Computed values

HfNbC (space group R3m) | PBEsol | electronic DOS in a window of about ±0.2 eV centered on the Fermi energy: 0.646 states/eV per atom | ⟨vF⟩: 3.886 10⁵ m/s | Voigt–Reuss–Hill shear modulus: 50.79 GPa | modulus of elasticity (Hill average): 139.4 GPa | single-crystal elastic constant C11: 331.5 GPa | single-crystal elastic constant C12: 118.2 GPa
TiSe3 (space group Cmcm), on the lattice of TiS3 | rVV10 | electronic DOS in a window of about ±0.2 eV centered on the Fermi energy: 0.278 states/eV per atom
HfSnSe2Te2 (space group P-3m1) | rVV10 | electronic DOS in a window of about ±0.2 eV centered on the Fermi energy: 0.187 states/eV per atom | Voigt–Reuss–Hill shear modulus: 16.35 GPa | modulus of elasticity (Hill average): 41.87 GPa | single-crystal elastic constant C11: 78.04 GPa | single-crystal elastic constant C12: 23.20 GPa | single-crystal elastic constant C13: 16.82 GPa
Y2Ir3Zn (space group R-3m) | PBEsol | electronic DOS in a window of about ±0.2 eV centered on the Fermi energy: 0.685 states/eV per atom | Voigt–Reuss–Hill shear modulus: 66.10 GPa | modulus of elasticity (Hill average): 176.4 GPa | single-crystal elastic constant C11: 295.2 GPa | single-crystal elastic constant C12: 129.0 GPa | single-crystal elastic constant C13: 115.9 GPa
Ta4ZrRh (space group P4/mmm) | r²SCAN+SOC | electronic DOS in a window of about ±0.2 eV centered on the Fermi energy: 0.945 states/eV per atom
LaCuTe (space group P4/nmm), on the lattice of LaAuTe | HSE06 | electronic DOS in a window of about ±0.2 eV centered on the Fermi energy: 0.135 states/eV per atom
Ru5Pt3 (space group P-6m2) | LDA | electronic DOS in a window of about ±0.2 eV centered on the Fermi energy: 1.109 states/eV per atom
Ba3MgO (space group Pm-3m), (001) plane strained biaxially by +2%, remaining dimensions unchanged | HSE06 | electronic DOS in a window of about ±0.2 eV centered on the Fermi energy: 0.792 states/eV per atom | elastic strain energy: 4.424 meV per atom | ⟨σ∥⟩ (tension positive): 0.936 GPa
CuYSn (space group P63mc) | r²SCAN | electronic DOS in a window of about ±0.2 eV centered on the Fermi energy: 0.135 states/eV per atom
Sc3Cu2 (space group I4/mmm), external pressure of 4 GPa | r²SCAN | electronic DOS in a window of about ±0.2 eV centered on the Fermi energy: 1.063 states/eV per atom
TaMo2 (space group P4/mmm) | vdW-DF-C09 | electronic DOS in a window of about ±0.2 eV centered on the Fermi energy: 0.475 states/eV per atom
Si5C (space group P3m1), +0.8% biaxial strain in the (0001) plane | PBEsol | electronic DOS in a window of about ±0.2 eV centered on the Fermi energy: 0.132 states/eV per atom | elastic strain energy: 1.189 meV per atom | ⟨σ∥⟩ (tension positive): 1.407 GPa